r²SCAN+U+rVV10 predicts that ordered Na₀.₄Li₀.₆FeO₂ (Pmmn, No. 59) has a net moment of 0.00 μB/atom. r2SCAN gives ZrMnGe (Pnma, No. 62) a net moment of 0.00 μB/atom. r²SCAN+rVV10 predicts that LaDyO₂Cl₂ (P2₁/m, No. 11) (remark: 4f moments left out) has a net moment of 0.00 μB/atom. HSE06 gives MgZnGaS₃Cl (Pm, No. 6) a net moment of 0.00 μB/atom. r²SCAN+U predicts that VTcO₃ (R32, No. 155) has a net moment of 0.00 μB/atom. r²SCAN+rVV10 gives In₃AsP₂ (Cc, No. 9) a net moment of 0.00 μB/atom. r2SCAN gives Ti₄GaPb₂C₂ (P6₃/mmc, No. 194) a net moment of 0.00 μB/atom. r2SCAN predicts that BiZnO2Cl (P4mm) has a net moment of 0.00 μB/atom.